DFT results

The Cl_O defect (next to 1 Bi) in BiLa6O12 (R-3) (site fraction 1/24) was studied in DFT (LDA), where its density of states within about 0.4 eV of the Fermi level equals 0.673 states/eV per atom.
The (001) surface of NbMo2 (I4/mmm) (4.8 Å film) was studied in DFT-HSE06 (remark: doubtful: it includes the strain energy of another functional's geometry), where its surface energy equals 4.12 J/m2.